Computed values

At the PBE level, IrV2NbO8 (C2/m, monoclinic) shows a DOS within ~0.4 eV of E_F of 0.387 states/eV per atom, a spin polarization P close to the Fermi level of 80.32 % and a highest spin magnetic moment among all atomic sites of 1.010 Bohr magnetons.
At the PET-MAD-S 1.6 (machine-learned potential) level, InGaAl8Sb10 (Cm, monoclinic) (remark: without LO-TO splitting) shows a highest phonon wavenumber at q = 0 (without LO–TO splitting) of 325 1/cm.